crystal, space group, theory, result
KCaPrCl6, P-31c, r2SCAN+rVV10, distance to the next valence band 0.00 eV
Cr2SnTe4, Fd-3m, r2SCAN+rVV10, "sizes of spin moments (with spin-orbit coupling, Cr) 3.38 μB; sizes of spin moments (with spin-orbit coupling, Te) 0.17 μB; net spin moment (with spin-orbit coupling) 6.30 μB per formula unit"